Simulation summary

compound	case	functional	remark	result
(111) surface of germanium with one H atop every top-layer Ge atom	etch step (*Ge)GeH3 + H(g) → *Ge• + GeH4(g) (H• breaking the last Ge-Ge back bond), 1.25 nm² slab cell	HSE06-D3(BJ)//r²SCAN+rVV10 with a ωB97M-V cluster correction	not checked against measurements	energy of the separated products relative to the separated reactants -0.97 eV; reaction energy to the adsorbed products, referenced to the separated reactants, excluding desorption -1.21 eV; desorption energy of the gaseous reaction product 0.24 eV
ScF3(100) at its fivefold site	ligand transfer F* + Sn(acac)2 → acac* + SnF(acac), which hands acac to a top Sc atom (originally bonded to 5 F), 1.62 nm² slab cell	ωB97M-V//r²SCAN+rVV10	not checked against measurements; the product has a lower form	energy of the separated products relative to the separated reactants 0.21 eV; desorption energy of the gaseous reaction product 2.14 eV
the reaction CCO* → CO* + C* on Al/Ru-terminated RuAl(110)	-	optB88-vdW//rev-vdW-DF2	not checked against measurements	reaction energy with each species adsorbed separately -1.08 eV
reaction N2H4* → 2 NH2* on Rh(211) precovered with 1.7 hfac per nm²	1.78 nm² cell, hfac: hexafluoroacetylacetonate	optB88-vdW//rev-vdW-DF2	not checked against measurements; the layer rearranges into a higher form than its reference, and a lower one may exist; the layer has a lower arrangement that the search missed; the search may have missed a lower arrangement of the layer	reaction energy with each species adsorbed separately -1.66 eV
HCOOH(ads) → CHOH(ads) + O(ads) on Ru(0001) with 1.3 nm⁻² of preadsorbed hexafluoroacetylacetonate	1.59 nm² cell, hfac: hexafluoroacetylacetonate	optB88-vdW//rev-vdW-DF2	not checked against measurements; an adsorbed state may be short-lived	reaction energy with each species adsorbed separately -0.46 eV
step HCl* → Cl* + H* on the Si-terminated TaSi2(10-12) surface with a Cl precoverage of 5.2 nm⁻²	slab cell with a surface area of 1.53 nm²	rev-vdW-DF2	not checked against measurements	reaction energy with each species adsorbed separately -1.16 eV
the reaction Si2H6* → SiH3SiH2* + H* on Si-terminated Mo3Si(110) precovered with 3.0 CO per nm²	1.35 nm² cell	r²SCAN+rVV10//rev-vdW-DF2	not checked against measurements; an adsorbate has partly split	reaction energy with each species adsorbed separately -0.47 eV
cyclo[CH(CH3)CH2CH2CH2CH2]* → cyclo[C(CH3)CH2CH2CH2CH2]* + H* on Ir(100)	-	r²SCAN+rVV10//rev-vdW-DF2	not checked against measurements	reaction energy with each species adsorbed separately -0.43 eV
surface reaction Al(CH3CH(CH2)CH3)(CH2CHCH2)(ads) → Al(CH2CHCH2)(ads) + CH3CH(CH2)CH3(ads) on the Al termination of NiAl(100)	-	optB88-vdW//rev-vdW-DF2	this method puts whole depositions too far uphill	reaction energy with each species adsorbed separately -0.17 eV
ScI2* → ScI* + I* on the Sc/Si-terminated ScSi(010) surface (lattice constants c < a < b)	-	RPBE//rev-vdW-DF2	this method puts whole depositions too far uphill	reaction energy with each species adsorbed separately 0.58 eV
hydroxylated rutile SnO2(110) (4.7 terminal OH nm⁻², 4.7 bridging OH nm⁻²)	reaction O-H* + SnMe(NMe2)3 → O-Sn(NMe2)3* + CH4 (first ligand exchange), in-plane supercell area 1.29 nm²	r²SCAN+rVV10	not checked against measurements; other bonds change too; sensitive to the slab's thickness	reaction energy with both reactants and products at infinite separation -2.06 eV; reaction energy to the adsorbed product state, referenced to the separated reactants, before desorption -2.29 eV; energy cost of desorbing the gaseous product from the surface 0.23 eV
La2Si2O7 glass	reaction Si-O + HBr → Si-Br + H-O of one molecule with one Si-O bond, attack on Si bonded to 4 O, cleaving one 1.7 Å bond to O that bridges 2 Si at 140°, site chosen for low product energy	PBE0-D3(BJ) on r²SCAN+rVV10 geometries	the same calculation in r2SCAN+rVV10 missed its lab check on reaction energies; a learned potential made the glass; other bonds change too; the search is unsure in glasses with a metal; the molecule splits at another bond first	reaction energy relative to the gas-phase molecule and the pristine glass (negative = exothermic) -0.61 eV
Rh(CH2CHCH2)(CH2CHCH)* → Rh(CH2CHCH2)* + CH2CHCH* on the Al/Rh-terminated RhAl(110) surface with 11.9 preadsorbed Al atoms/nm²	slab cell with a surface area of 1.01 nm²	optB88-vdW//rev-vdW-DF2	this method puts whole depositions too far uphill	reaction energy with each species adsorbed separately -1.28 eV
reaction AlCpCl* → AlCl* + (Cp)* on Al-terminated D023-ZrAl3(110)	-	optB88-vdW//rev-vdW-DF2	this method puts whole depositions too far uphill	reaction energy with each species adsorbed separately 0.26 eV
Si0.5Ge0.5(100)-(2×1), with one F on each dimer atom	etch step F(g) → F (on the site's own Si), with the surface's Si-Si parted (the first reaction of F• near the Si-Ge dimer bond of (*GeF)(*Si)2SiF), initial Si coordination: F at 1.59, Si at 2.35, Si at 2.36, Ge at 2.47 Å, lateral cell area 1.22 nm²	r²SCAN+rVV10	not checked against measurements; its electronic state is in doubt; one random arrangement of the alloy	reaction energy from the separated reactants to the product -3.65 eV
dissociation of adsorbed SiClCH3 into adsorbed CH3 and SiCl on the Si-terminated Mo5Si3(110) surface	-	optB88-vdW//rev-vdW-DF2	not checked against measurements	reaction energy with each species adsorbed separately 0.37 eV